Computed values

Gd2Si2O7 (P21/c); Boltzmann equation in r2SCAN (remark: without scattering by spins); smallest principal value of the lattice thermal conductivity tensor at 300 K calculated with the r²SCAN functional 2.30 W/mK